Computed values

diamond cubic Si (Fd-3m), Te on Si's site next to a vacancy of Si, charge -1, spin 1/2, about Cs symmetry, nucleus: Te with 3 Si at 2.62 to 2.64 Å, part of the defect, 3.32 Å from the atom with the most spin / PBEsol on HSE06 geometries (remark: the isotropic part lacks core polarization; in a test radical the isotropic part was over 25% off the all-electron value) / isotropic ¹²⁵Te hyperfine coupling a 67.2 MHz / axial ¹²⁵Te hyperfine coupling b (A∥ = a + 2b) 2.70 MHz